{"formula": "hydrogen-terminated Si(001)-2×1 surface", "case": "neutral S atom on Si's site, slab model with a 2.36 nm² lateral cell", "xc": "RPBE//r²SCAN+rVV10", "remark": "r2SCAN+rVV10 missed its lab check; the dopant has lost some of that site's bonds", "segregation energy from the ninth to the second atomic layer, negative if favourable [eV]": -0.21}
{"formula": "clean Sb-terminated Si(001)-(2×1)", "case": "neutral As atom on Si's site, slab model with a 2.36 nm² lateral cell", "xc": "HSE06-D3(BJ)//r²SCAN+rVV10", "remark": "r2SCAN+rVV10 missed its lab check; its electronic state is in doubt", "segregation energy from the ninth to the second atomic layer, negative if favourable [eV]": -0.04, "third-layer segregation energy between the dimer rows, referenced to the ninth layer, negative if favourable [eV]": 0.14, "ΔE(9→4) between dimer rows, negative when favorable [eV]": 0.09, "segregation energy to the 4th atomic layer from the 9th, under a dimer row (negative = energetically favored) [eV]": 0.00, "ΔE_seg (L9 → L6), <0 favourable [eV]": -0.01}
{"formula": "clean Si(001)-2×1, calculated in a cell of four dimers", "case": "neutral C atom on Si's site, 1.18 nm² cell", "xc": "HSE06-D3(BJ)//r²SCAN+rVV10", "remark": "r2SCAN+rVV10 missed its lab check; its electronic state is in doubt", "segregation energy from the ninth atomic layer to the second atomic layer (negative if favourable) [eV]": -0.05}
{"formula": "clean P-terminated Si(001)-(2×1)", "case": "neutral As atom on Si's site, slab model with a 2.36 nm² lateral cell", "xc": "RPBE//r²SCAN+rVV10", "remark": "r2SCAN+rVV10 missed its lab check", "segregation energy from the ninth to the second atomic layer, negative if favourable [eV]": -0.05, "third-layer segregation energy between the dimer rows, referenced to the ninth layer, negative if favourable [eV]": 0.05, "segregation energy from the ninth to the third atomic layer (under a dimer row), negative if favourable [eV]": -0.07, "ΔE(9→4) between dimer rows, negative when favorable [eV]": 0.09, "segregation energy to the 4th atomic layer from the 9th, under a dimer row (negative = energetically favored) [eV]": 0.03, "ΔE_seg (L9 → L6), <0 favourable [eV]": 0.04}
{"formula": "H-covered Si(001)-2×1, strained by +3.0% in its plane", "case": "neutral In atom on Si's site, 2.51 nm² cell", "xc": "HSE06-D3(BJ)//r²SCAN+rVV10", "remark": "r2SCAN+rVV10 missed its lab check", "segregation energy from the ninth to the second atomic layer, negative if favourable [eV]": -0.09, "segregation energy from the ninth to the third atomic layer (under a dimer row), negative if favourable [eV]": 0.28, "segregation energy to the 4th atomic layer from the 9th, under a dimer row (negative = energetically favored) [eV]": 0.20, "ΔE_seg (L9 → L6), <0 favourable [eV]": -0.02, "segregation energy from the ninth atomic layer to the top atomic layer, with that site's H gone to the gas as ½ H2 (negative if favourable) [eV]": -0.62}
{"formula": "clean Ge-terminated Si(001)-(2×1)", "case": "neutral C atom on Si's site, slab model with a 2.36 nm² lateral cell", "xc": "RPBE//r²SCAN+rVV10", "remark": "r2SCAN+rVV10 missed its lab check", "segregation energy from the ninth to the second atomic layer, negative if favourable [eV]": -0.16, "third-layer segregation energy between the dimer rows, referenced to the ninth layer, negative if favourable [eV]": 0.13, "segregation energy from the ninth to the third atomic layer (under a dimer row), negative if favourable [eV]": -0.60, "ΔE(9→4) between dimer rows, negative when favorable [eV]": 0.11, "segregation energy to the 4th atomic layer from the 9th, under a dimer row (negative = energetically favored) [eV]": -0.51, "ΔE_seg (L9 → L6), <0 favourable [eV]": -0.06}